Computed values

Calculations on CH3CH2CH2CH2 on the Al/Sc-terminated (111) surface of Al3Sc with rev-vdW-DF2 yield a q_ads (Bader) of -0.75 e, a ΔWF on adsorption, 1.16 nm² per adsorbate of -0.54 eV and a top harmonic vibrational frequency of the adsorbed species of 3016 cm^-1.
Calculations on W(CH3NCH2) adsorbed on Si-terminated tetragonal WSi2(112) with r2SCAN+rVV10//rev-vdW-DF2 (remark: the same calculation in rev-vdW-DF2 missed its lab check) yield a reaction energy to form it from solid tungsten and gaseous CH4, NH3 and H2 of 2.04 eV.
Calculations on the reaction O-H* + Hf(MeCp)2Me(OMe) → O-Hf(MeCp)2(OMe)* + CH4 (Hf(MeCp)2Me(OMe) = methoxo(methyl)bis(methylcyclopentadienyl)hafnium) at a full inhibitor layer of butylphosphonic acid (bound by BuPO3H2 + OH* → PC4H10O3* + H2O; 3.4 per nm²) on amorphous SiO2 film surface with an areal OH density of 4.1/nm² (A = 1.45 nm² per cell) with HSE06-D3(BJ)//r2SCAN+rVV10 (remark: not checked against measurements; from a constrained structure, not a true saddle; one patch of a glass that a learned potential made; the slab has a lower form) yield an energy of the transition state with respect to the separated reactants of 3.98 eV, an E_a from the adsorbed state of 5.03 eV and a ΔE_TS, inhibited minus uninhibited surface, each at its best site of 4.78 eV.
With DD-PBE0 on HSE06 geometries, we obtain for an arsenic–gallium divacancy (V_As–V_Ga) in zinc-blende GaAs (charge +1, spin 1/2, about Cs symmetry, nucleus: As with 4 Ga at 2.45 to 2.47 Å, 4.06 Å from the atom with the most spin) (remark: sensitive to the k-mesh; the isotropic part lacks core polarization) a Fermi contact hyperfine constant of ⁷⁵As of 10.8 MHz and an axial hyperfine interaction parameter b for ⁷⁵As (where A∥ = a + 2b) of 16.7 MHz.
With rev-vdW-DF2, we obtain for an ordered monolayer of the phosphonic acid C18H39O3P (R-PO(OH)2 → RPO3H* + H*, R = octadecyl, H* on a surface anion) on bare m-HfO2(001) surface (2.53 molecules per square nanometre, with 2 in the computational cell) (remark: this kind of calculation missed its lab check; such changes were mostly too negative; protons moved, so the layer isn't quite the equation's product; includes a rearrangement of the surface) a vacuum level shift ΔE_vac on coating, excluding band bending of -1.19 eV.
Calculations on OH adsorbed on bare W(110) (coverage 0.88 per nm², intact) with vdW-DF2 (remark: the same calculation in r2SCAN+rVV10 missed its lab check) yield an adsorption energy, negative when adsorption is favourable of -3.94 eV.
With rev-vdW-DF2, we obtain for the step RuCl2* + H* → RuCl* + HCl* on RuAl(100) with Al termination (remark: this method puts whole depositions too far uphill) a ΔE of reaction with adsorbates at infinite separation of 1.29 eV.
Calculations on the oxygen vacancy (V_O) in alpha-Al2O3 (charge +2, atom: O with 4 Al at 1.87 to 1.97 Å, 2.4 Å from the defect) with r²SCAN yield an O Bader charge q (ground state) of -1.68 e and a shift in the QTAIM atomic charge of O from its value in the defect-free crystal of -0.01 e.
With RPBE, we obtain for an ordered alloy with Ge substituting for 1 of 32 Si atoms in Si (space group Fd-3m, no. 227) (charge-neutral Si31Ge cell with I-43m symmetry, sheared on the (111) plane in the [11-2] direction, remaining stresses relaxed to zero) (remark: not checked against measurements; earlier instabilities weren't tested) an ideal shear strength (first maximum of the true stress) of 7.70 GPa, a critical engineering shear strain at the stress peak of 31.5 % and a relative change in ideal shear strength τ_max vs. the pure host of -1.3 %.
Calculations on the Si–H cleavage reaction of SiH2F-H with OH⁻ in water (associative attack at 1 molar etchant, with 3 more water molecules included explicitly) with ωB97M-V/SMD//B3LYP-D4 (remark: this method missed its lab check) yield a gas-phase electronic energy component of the Gibbs free energy of activation at 25 °C of 52.5 kJ/mol, a continuum solvation contribution to ΔG‡ at 25 °C of 15.5 kJ/mol, a vibrational zero-point term in the activation Gibbs energy at T = 25 °C of -12.6 kJ/mol, a thermal enthalpy term in the activation free energy at 25 °C of -3.2 kJ/mol and an entropy correction (-TΔS) to the Gibbs activation energy at 25 °C of 6.9 kJ/mol.
With DLPNO-CCSD(T)/CBS//B3LYP-D4 plus ωB97M-V/SMD solvation, we obtain for the aqueous-phase attack of the OH⁻ ion that cleaves the Si–N bond of Si(NHSiH3)(NH2)2-NH2 (a cluster representing silicon nitride) (associative attack at 1 molar etchant, with 3 more water molecules included explicitly) (remark: this method missed its lab check; the change with temperature is unreliable; ωB97M-V's Si-N barriers are far below those from measured etch rates) a log10 k (Eyring, per bond, k in s⁻¹, 80 °C, 1 M etchant) of 1.4.
Calculations on the reaction Si-C + CH3OH → Si-OCH3 + H-C of one molecule with one Si-C bond in Si36N22C28H54 model of a-SiCN:H at 39 at% H (single site selected for a low product, r(Si–C) = 1.89 Å, 1 H + 1 N + 2 C on the attacked Si, 1 H + 3 Si on the leaving C, angles to the bond 90°/110°/146°) with r2SCAN+rVV10 (remark: the glass is a bond-switching model) yield a zero-point energy correction to the pre-reaction complex energy (relative to the free gas and the empty glass) of 0.02 eV, a zero-point correction to E_TS, with the free gas and the empty glass as reference of -0.13 eV and a zero-point vibrational energy correction to the reaction energy (isolated molecule and bare glass as reactants) of 0.06 eV.
With B2GP-PLYP-D3(BJ)//ωB97X-D3(BJ), we obtain for the gas-phase dissociative ionization e⁻ + SnH2(NCMe) → SnH(NCMe) + H⁺ + 2 e⁻ (NCMe: acetonitrile) (remark: not checked against measurements) a thermodynamic energy threshold E_thr at 0 K of 16.19 eV.
Calculations on ZrO2, tetragonal, S.G. P42/nmc, cation sites 3.12% Ca and 6.25% Ta (cell and ions relaxed to zero stress, single Zr29Ta2CaO64 SQS cell) with r²SCAN (remark: not checked against measurements) yield a mean electronic dielectric constant of 5.06.
Calculations on the reaction N-H* + SiH3Me → N-SiH2Me* + H2 (SiH3Me = methylsilane) on NH2/OH/NH-terminated amorphous Si2N2O (1.7, 3.4 and 3.4 groups/nm², respectively) (lateral cell area 1.18 nm², under 10 Pa of gas) with transition-state theory on rev-vdW-DF2//r2SCAN+rVV10 (remark: this method missed its lab check on sticking probabilities; its edge-sharing tetrahedra may be unusually reactive; one patch of a glass that a learned potential made; the slab has a lower form; with estimated vibrations) yield a common logarithm of the forward reaction rate coefficient (per second, from the adsorbed state) at 250 °C of -2.3.
With r²SCAN, we obtain for interstitial oxygen in amorphous indium gallium zinc oxide (In:Ga:Zn = 2:3:1) (charge -1, with O bonded to Ga at 1.94 Å, Zn at 2.07 Å, In at 2.12 Å) (remark: a learned potential made the glass) a Bader charge of that O of -1.02 e.
Calculations on an O atom (bonded to 3 In and 1 Zn; 2.63 Å from the defect) at an O vacancy holding two H (charge 0; as two H on metals; the missing O was bonded to 3 In; nearest metals In at 2.0 Å, In at 2.1 Å, In at 2.3 Å, In at 2.8 Å and In at 3.3 Å) in amorphous In-Zn oxide (In:Zn = 5:1) with r²SCAN (remark: not checked against measurements; a learned potential made the glass; with the core hole its sign may differ) yield an initial-state contribution to the O 1s binding energy shift from the average over O atoms in the defect-free film of -0.13 eV and an initial-state contribution to the O 1s binding energy shift, referenced to the same atom with no defect present of -0.11 eV.
Calculations on Ta_5 cluster on monolayer WSe2 (unreacted on the surface) with r2SCAN+rVV10 (remark: this method missed its lab check; rests on an intact structure that is metastable against reacting with the surface; the program warned about an electronic state; the flat form isn't level) yield an energy of the heaped or upright form less the flat-lying form of -2.11 eV.
With HSE06-D3(BJ)//r2SCAN+rVV10, we obtain for the reaction Ga* + 3 F* + 3 Si(CH3)3(OCH3)(g) → Ga vacancy + Ga(OCH3)3(g) + 3 SiF(CH3)3(g) at a top Ga atom (originally bonded to 3 F and 2 O) on (010) surface of fluorinated β-Ga2O3, 11.6 F atoms/nm² (surface area of 1.37 nm² per cell) (remark: r2SCAN+rVV10 missed its lab check on which materials etch; the surface is metastable, as it has a lower form) an overall reaction energy, normalised to the number of atoms removed of 3.60 eV.
Calculations on the (2 -1 2)//(1 3 -4) asymmetric boundary (103°) in MnP-structured RhSi with r2SCAN + Landauer transport (remark: this method missed its lab check on pure metals' clean boundaries; may not be converged) yield an area-specific resistance of 5.36 fΩ m², a 1 − T̄ for electrons incident from the (2 -1 2) grain (T̄ = mean transmission probability) of 57.9 %, a 1 − T̄ for electrons incident from the (1 3 -4) grain (T̄ = mean transmission probability) of 68.0 % and a Landauer conductance per unit area of 0.1175 ×10¹⁵ S/m².
With ωB97X-D3(BJ), we obtain for gaseous Co(C2Me2)(CO)(NO)⁻ (doublet, anion of: (2-butyne)(carbonyl)(nitrosyl)cobalt) a minimum Co–C distance between central atom and ligand of 1.765 Å, a longest Co(center)–C(ligand) distance of 1.886 Å, an internuclear separation R(Co–N) of 1.820 Å, a C-Co-C2Me2 angle of 125 degrees, a C–Co–N angle of 109 deg and a C2Me2-Co-N angle of 126 degrees.
Calculations on the reaction Ge-H* + BCl3 → Ge-BCl2* + HCl (ligand exchange on a hydrogen-ended surface) on Ge(100)-(2×1):H, one H per surface dimer atom (A = 1.28 nm² per surface cell) with transition-state theory on r2SCAN+rVV10 (remark: not checked against measurements) yield a log rate (base 10, s⁻¹ per free site) with the gas at 1 Torr as the initial state, at 100 °C of -12.4, a log rate (base 10, s⁻¹ per free site) with the gas at 1 Torr as the initial state, at 200 °C of -9.3, a log rate (base 10, s⁻¹ per free site) with the gas at 1 Torr as the initial state, at 300 °C of -7.3, a log rate (base 10, s⁻¹ per free site) with the gas at 1 Torr as the initial state, at 400 °C of -5.8, a log10 of the rate coefficient in s⁻¹ for crossing the barrier out of the adsorbed state at 100 °C of -4.4 and a log10 of the rate coefficient in s⁻¹ for crossing the barrier out of the adsorbed state at 200 °C of -0.7.
With HSE, we obtain for the F_O defect in amorphous In2O3 (on a fourfold-coordinated O site with In neighbors at 2.06, 2.13, 2.21 and 2.44 Å in the defect-free host) (remark: a learned potential made the glass; not checked against measurements; one site in one model) a ΔE for filling V_O with ½F2 (q = 0 → +1, E_F = E_CBM, negative if favorable) of -4.36 eV.
With rev-vdW-DF2//r2SCAN+rVV10, we obtain for the reaction Hf(hfac)4* → Hf vacancy + Hf(hfac)4(g) at a top Hf atom (originally bonded to already come out onto the surface, 6.3 Å from its site, and has 6 F) on fluorinated monoclinic HfO2(-111), with 18.3 F per nm² (in a rebuilt form of the surface, 1.31 nm² cell) (remark: not checked against measurements; crowded by its periodic images; the surface has many rebuilt forms, and lower ones may exist; the surface is metastable, as it has a lower form) an E_des of the etch product of 1.91 eV.